Simulation summary

| Crystal | Case | Theory | Remark | E(+1/0) − E_V in terms of the 4H-SiC valence band edge [eV] | E(0/-1) − E_V in terms of the 4H-SiC valence band edge [eV] |
|---|---|---|---|---|---|
| H interstitial near SiO2 on polar-face 4H-SiC | 7.0 Å into the 4H-SiC from interface 2, the C face, (000-1), of 4H-SiC against SiO2, bonded to 1 C + 1 Si at charge +1, bonded to 4 Si at charge -1 | HISS | one site in one model; a metastable level in HSE06; the same calculation in HSE06 missed its lab check | 2.91 | 1.37 |
| interstitial H near the interface of Al2O3 on 4H-SiC(0001) | 4.8 Å into the 4H-SiC from interface 2, the C face, (000-1), of 4H-SiC against Al2O3, bonded to 1 C + 1 Si at charge +1, bonded to 3 Si at charge -1 | TASK | one site in one model; a metastable level in HSE06; the same calculation in HSE06 missed its lab check | 2.17 | 0.71 |